Simulation summary

[GGA-PBE] TiNb2B4 (space group Immm): heat of formation = -0.90 eV atom⁻¹
[GGA-PBE] Na2ZnSn5 (space group I-42d): heat of formation = -0.10 eV atom⁻¹
[r²SCAN] FeS (ferrous sulfide) (space group R3m): heat of formation = -0.45 eV atom⁻¹ [experimental value: FeS (α, iron-rich pyrrhotite): formation enthalpy -100 kJ/mol]
[r²SCAN] Ba3Tm4O9 (space group R3): heat of formation = -3.57 eV atom⁻¹
[r²SCAN] YCo2B6 (space group Immm): heat of formation = -0.45 eV atom⁻¹
[r²SCAN] Ba2VWO6 (space group Fm-3m): heat of formation = -2.91 eV atom⁻¹
[GGA-PBE] Ba3As2 (barium arsenide) (space group P4/mbm): heat of formation = -1.00 eV atom⁻¹
[r²SCAN+rVV10] rhombohedral aluminium carbide: heat of formation = -0.23 eV atom⁻¹ [experimental value: formation enthalpy -209.2 kJ/mol (hexagonal, 298 K)]
[GGA-PBE] brownmillerite barium indate: heat of formation = -2.05 eV atom⁻¹
[r²SCAN] YbVO4 (ytterbium orthovanadate) (space group Cmcm): heat of formation = -3.00 eV atom⁻¹
[GGA-PBE] Rb2SnO3 (rubidium stannate) (space group Cmc2_1): heat of formation = -1.56 eV atom⁻¹
[r²SCAN] Ba2InPaO6 (space group Fm-3m): heat of formation = -3.14 eV atom⁻¹
[r²SCAN] TaNi6Ga (space group P4/mmm): heat of formation = -0.34 eV atom⁻¹
[GGA-PBE] AlVO3 (space group R3c): heat of formation = -2.53 eV atom⁻¹
[r²SCAN] Hf3Nb2N4 (space group R-3m): heat of formation = -1.55 eV atom⁻¹
[r²SCAN] KIr4As3 (space group P4/mmm): heat of formation = -0.29 eV atom⁻¹